Q: What does N12 give for the point defect Bi_{Se} in a sheet of Mo2SSeTe2 (1-in-6 replacement) (remark: doubtful)?
A: The M_tot per cell is 0.495 Bohr magnetons and the largest local magnetic moment (spin contribution) is 0.088 Bohr magnetons.

Task: estimate the DFT (LDA) result for the neutral point defect Vac_{Cs} in Cs2TeI4 (I4/mmm, no. 139) (simulation box of 28 atoms).
Answer: M_tot per cell 0.999 Bohr magnetons and largest local magnetic moment (spin contribution) 0.167 Bohr magnetons

Q: What does DFT (LDA) give for the point defect Sb_{Pb} (site 1 of 2) in KTlPb2Br6 (R3, no. 146) (1-in-6 replacement) (remark: doubtful: the moment doesn't fit the electron count, so bands are partly filled on this k-mesh)?
A: The M_tot per cell is 0.777 Bohr magnetons and the largest local magnetic moment (spin contribution) is 0.476 Bohr magnetons.

Q: What does DFT (r2SCAN) give for the point defect Si_{P} (site 2 of 4) in ordered GaP0.8Sb0.2 (R3m, no. 160) (1-in-16 replacement) (remark: doubtful: the moment doesn't fit the electron count, so bands are partly filled on this k-mesh)?
A: The M_tot per cell is 0.570 Bohr magnetons and the largest local magnetic moment (spin contribution) is 0.056 Bohr magnetons.

Q: What does DFT (r2SCAN) give for the point defect Ni_{Cu} in CuAs3O8 (C2/m, no. 12) (1-in-4 replacement) (remark: doubtful)?
A: The M_tot per cell is 3 Bohr magnetons.

Q: What does DFT (r2SCAN) give for the neutral point defect Vac_{O} (site 2 of 2) in K2PbCr2O8 (R-3m, no. 166) (simulation box of 26 atoms)?
A: The M_tot per cell is 2 Bohr magnetons.

Q: What does DFT (r2SCAN) give for the point defect N_{O} (next to 2 Al and 1 As) in aluminium arsenate (Cmmm, no. 65) (1-in-32 replacement)?
A: The M_tot per cell is 1 Bohr magnetons and the largest local magnetic moment (spin contribution) is 0.670 Bohr magnetons.

Q: What does rMS-RPBEl give for the neutral point defect Vac_{Se} (site 2 of 5) in Hf4S2Se5Te (Pm, no. 6) (simulation box of 48 atoms) (remark: doubtful: the moment doesn't fit the electron count, so bands are partly filled on this k-mesh)?
A: The M_tot per cell is 0.519 Bohr magnetons and the largest local magnetic moment (spin contribution) is 0.068 Bohr magnetons.

Task: estimate the DFT (LDA) result for the point defect Hg_{In} in indium gallium zinc oxide (R3m, no. 160) (1-in-4 replacement).
Answer: M_tot per cell 1 Bohr magnetons and largest local magnetic moment (spin contribution) 0.158 Bohr magnetons

Task: estimate the DD-r2SCANH result for the neutral point defect Vac_{Ba} (14-fold site) in Ba2Ca2PBiO (I4mm, no. 107) (simulation box of 35 atoms) (remark: doubtful).
Answer: M_tot per cell 2 Bohr magnetons

Task: estimate the DFT (PBEsol) result for a neutral N vacancy in PtNiC6N6 (Fm-3m) (28-atom cell).
Answer: M_tot per cell 5 Bohr magnetons and largest local magnetic moment (spin contribution) 1.551 Bohr magnetons

Q: What does r2SCAN+D3(BJ) give for a neutral F interstitial in BiSF (Pnma) (24-atom cell)?
A: The M_tot per cell is 1 Bohr magnetons and the largest local magnetic moment (spin contribution) is 0.446 Bohr magnetons.